Computed values

formula	system	functional	remark	result
polar orthorhombic (Pca21) ZrO2 with Ti on 6.25% of the cation sites	clamped to the polar phase's (001) plane at 0% biaxial strain, in its own lowest orientation, one quasi-random Zr30Ti2O64 cell	HSE06 on r2SCAN+rVV10 geometries	not checked against measurements	energy of the highest filled state with respect to the polar Pca2_1 film's, with the anions as the alignment reference 0.00 eV; anion-aligned conduction band edge, with the polar Pca21 film's conduction band edge as zero 0.00 eV
monoclinic HfO2	Rh-on-Hf substitution, lowest-energy configuration for each charge state	DFT (r2SCAN)	not checked against measurements	(0/-) defect level above the top of the valence band 1.31 eV; rate of change with pressure of E_T − E_V for the (0/-1) level 12 meV/GPa; ∂(E_CBM − ε(0/-1))/∂P -6 meV/GPa
non-crystalline In-Zn oxide of metal composition In:Zn = 5:1	In atom (neighbours O at 2.08, 2.13, 2.22 and 2.22 Å; H at 1.84 Å; nearest metal Zn at 2.97 Å; 1.84 Å from the defect) at an O vacancy holding one H (charge +1; as H on metal; the missing O was bonded to 4 In; nearest metals In at 2.0 Å, In at 2.2 Å, In at 2.8 Å, In at 3.0 Å and In at 3.6 Å)	HSE06 ΔSCF on r2SCAN geometries	not checked against measurements; a learned potential made the glass; without the cell's charged background, about 0.2 eV higher per unit of positive charge	ΔBE(In 3d) relative to the In mean in the defect-free film 0.46 eV
C54 TiSi2(001) / one sheet of graphene / C54 TiSi2(001) junction	listed from the bottom up, matched at 1:4:1 surface cells, strained by up to 1.8%, each crystal's close-packed rows turned from the last one's by 29° then 29°, with a the shortest axis and c the longest, taking the sheet's zigzag rows	r2SCAN+rVV10	an idealized interface	interlayer spacing (between the graphene and the upper TiSi2) 3.04 Å; shortest C-Si distance (between the graphene and the upper TiSi2) 3.19 Å; shortest C-Ti distance (between the graphene and the upper TiSi2) 3.00 Å